When the reaction Hf(NMe2)4 → C8H23HfN4* + H* (by C-H scission; Hf(NMe2)4 = tetrakis(dimethylamido)hafnium) at a full inhibitor layer of (diethylamino)trimethylsilane (bound by SiMe3(NEt2) → SiC7H18N* + ½ H2; 1.9 per nm²), less one molecule per cell, on Ru (0001), bare (cell footprint 1.57 nm²) is calculated with optB88-vdW//r2SCAN+rVV10 (remark: not checked against measurements; an unconfirmed saddle), the apparent activation energy relative to the separated reactants is -2.59 eV, the activation energy from the adsorbed state is 0.45 eV and the ΔE_TS, inhibited minus uninhibited surface, each at its best site is 0.14 eV.
When the reaction [C6H5N]H* + Y(MeCp)3 → [C6H5N]Y(MeCp)2* + MeCpH (Y(MeCp)3 = tris(methylcyclopentadienyl)yttrium) at a full inhibitor layer of aniline (bound by aniline + OH* → C6H6N* + H2O; 4.2 per nm²), less one molecule per cell, on a-HfO₂ (6.7 OH/nm²) (cell footprint 1.19 nm²) is calculated with ωB97M-V//r2SCAN+rVV10 (remark: not checked against measurements; an unconfirmed saddle; one patch of a glass that a learned potential made), the apparent activation energy relative to the separated reactants is 1.31 eV and the activation energy from the adsorbed state is 2.47 eV.
We ran rev-vdW-DF2//r2SCAN+rVV10 on the reaction Ru(tmm)(CO)3 → C7H5O3Ru* + H* (by C-H scission; Ru(tmm)(CO)3 = tricarbonyl(trimethylenemethane)ruthenium) on Cu (111), bare (cell footprint 0.88 nm²) (remark: r2SCAN+rVV10 missed its lab check on barriers) and found that its apparent activation energy relative to the separated reactants is 0.58 eV and its max ΔE‡ from a minimum on the path is 1.11 eV.
When the reaction MoO2(acac)2 → C10H13MoO6* + H* (by C-H scission; MoO2(acac)2 = bis(acetylacetonato)dioxomolybdenum) at a full inhibitor layer of butanethiol (bound by BuSH → C4H9S* + ½ H2; 6.1 per nm²) on W (110), bare (cell footprint 1.48 nm²) is calculated with optB88-vdW//r2SCAN+rVV10 (remark: not checked against measurements; from a constrained structure, not a true saddle), the apparent activation energy relative to the separated reactants is 5.65 eV, the activation energy from the adsorbed state is 6.54 eV and the ΔE_TS, inhibited minus uninhibited surface, each at its best site is 10.83 eV.
We ran rev-vdW-DF2//r2SCAN+rVV10 on the reaction [C6H5S]* + Mo(CO)6 → [C6H5S]Mo(CO)5* + CO at a full inhibitor layer of benzenethiol (bound by PhSH → C6H5S* + ½ H2; 2.8 per nm²) on pristine (100) surface of TiN (cell footprint 1.78 nm²) (remark: not checked against measurements; an unconfirmed saddle) and found that its apparent activation energy relative to the separated reactants is 0.81 eV.
We ran rev-vdW-DF2//r2SCAN+rVV10 on the reaction O-H* + Ru(tmm)(CO)3 → O-Ru(CO)3(tmm·H)* (Ru(tmm)(CO)3 = tricarbonyl(trimethylenemethane)ruthenium) at a full inhibitor layer of phenol (bound by phenol + OH* → C6H5O* + H2O; 4.1 per nm²), less one molecule per cell, on a-SiO₂ (4.1 OH/nm²) (cell footprint 1.45 nm²) (remark: not checked against measurements; from a constrained structure, not a true saddle; one patch of a glass that a learned potential made; the slab has a lower form) and found that its apparent activation energy relative to the separated reactants is 1.48 eV, its activation energy from the adsorbed state is 2.03 eV and its ΔE_TS, inhibited minus uninhibited surface, each at its best site is 1.24 eV.